Calculated properties

Compound & Symmetry & Case & Functional & Remark & Result & lab value \\
\hline
wolframite-type ScTaO4 & P2/c & +2% uniaxial strain along [100] & r2SCAN & - & unit cell dimension a 4.903 angstrom; unit-cell edge length b 5.638 angstrom; cell length c 5.077 angstrom; mass density 6.863 g/cc; average nearest-neighbor distance 1.955 angstrom; minimum first-shell coordination distance d$_{min}$ of Sc 2.085 angstrom & - \\
NaCl-type GaTe & - & under uniaxial strain of -3% in the [111] direction & r2SCAN & - & unit cell dimension a 5.839 angstrom; mass density 6.591 g/cc; average nearest-neighbor distance 2.920 angstrom; minimum first-shell coordination distance d$_{min}$ of Ga 2.920 angstrom; maximum first-shell bond length around gallium 2.920 angstrom; avg. transverse strain ε$_T$ 0.926 % & unstrained GaTe (monoclinic, C2/m): density 5.44 g/cm³ \\
triclinic indium iron fluoride (InFeF$_6$) & No. 2 & - & HSE06 & doubtful: two programs disagree under PBEsol & unit cell dimension a 5.467 angstrom; unit-cell edge length b 5.467 angstrom & - \\
LiYS2 & I41/amd & +1.6% biaxial strain in the (001) plane & r2SCAN & - & unit cell dimension a 5.517 angstrom; cell length c 11.05 angstrom; mass density 3.160 g/cc; average nearest-neighbor distance 2.723 angstrom; minimum first-shell coordination distance d$_{min}$ of Li 2.759 angstrom; maximum first-shell bond length around lithium 2.813 angstrom & - \\